Simulation summary

r2SCAN predicts that AuAg₃Pt₂ (P3̄m1) has a Fermi-level DOS including spin-orbit effects of 0.36 per eV per atom.
r2SCAN predicts that Ga₂Ir₂Mg (P4/mbm) has a Fermi-level DOS including spin-orbit effects of 0.25 per eV per atom.
r²SCAN+rVV10 predicts that Ag3HgCl6 (P21/c) has a Fermi-level DOS including spin-orbit effects of 0.56 per eV per atom.
r2SCAN predicts that Zn₂NiAc (Cmcm) has a Fermi-level DOS including spin-orbit effects of 0.46 per eV per atom.